DFT results

crystal	space group	case	theory	result
alpha-Al2O3	R-3c, No. 167	Mo atom occupying an Al lattice site (Mo_Al), charge +2, spin 1/2, about C1 symmetry, nucleus: Al with 6 O at 1.80 to 2.06 Å, 2.89 Å from the atom with the most spin	r²SCAN on HSE06 geometries	²⁷Al quadrupolar coupling constant -3.13 MHz; Voronoi spin population of the atom 0.005 electrons
pristine Cu(111)	-	C atom (bonded to O and Co, and to Cu of the surface; one of 2 alike) of intact adsorbed Co(CO)3(NO), coverage 1.14 per nm²	r²SCAN+rVV10	C–O bond length 1.15 Å; C–Co bond length 1.78 Å; adsorbate–surface C–Cu bond length 2.46 Å; height along the surface normal, measured from the adsorbate-free slab's topmost heavy atom 2.5 Å